Computed values

| Formula | Case | Method | Remark | Quadrupole coupling C_Q of ¹⁷O [MHz] |
|---|---|---|---|---|
| reduced-density amorphous InGaZnO4 (ρ = 5.53 g cm⁻³) | O atom (bonded to 1 In, 1 Ga and 1 Zn; 3.02 Å from the defect) at interstitial H (charge -1; as a hydroxyl; nearest metals Ga at 2.3 Å, Zn at 2.4 Å, Zn at 2.7 Å, Ga at 2.8 Å and In at 2.9 Å) | HSE06 on r²SCAN geometries | such values missed their lab check; a learned potential made the glass; metals trap two of the electrons, and in HSE06 such forms are almost never as stable as charge +1 | -5.81 |